| formula | case | method | remark | average interatomic distance in the bonds that stretch [Å] |
|---|---|---|---|---|
| NH2-terminated α-cristobalite SiO2(101) (4.9 NH2/nm²) | band of the symmetric N-H stretch of weakly hydrogen-bonded NH2 bonded to Si (the higher in wavenumber of 2 such; 3 modes per cell) at the reacting site before the step N-H* + HfCl4 → N-HfCl3* + HCl, supercell cross-section 1.6 nm² | DFT-PBEsol | one of several forms of this termination | 1.032 |
| Si(100)-(2×1) with coadsorbed NH2 and H (one pair per dimer, all NH2 along one edge of the dimer row) | band of the symmetric N-H stretch of NH2 bonded to Si (the lower in wavenumber of 2 such; one mode per cell) at the reacting site after the step N-H* + MoO2Cl2 → N-MoO2Cl* + HCl, supercell cross-section 1.2 nm² | DFT-PBEsol | the product may have lower forms | 1.026 |